Computed values

Compound & Symmetry & Method & Volume [Å³ per atom] \\
\hline
Al$_{3}$Ge$_{2}$ & No. 127 & r²SCAN & 17 \\